With DFT-LDA, we obtain for Al$_{3}$GaAs$_{3}$Sb (Pm) (remark: doubtful: it includes the strain energy of another functional's geometry) a ΔE$_{mix}$ vs. Pmm2 Al$_{4}$As$_{3}$Sb and Pmm2 Ga$_{4}$As$_{3}$Sb of 2.332 meV per atom.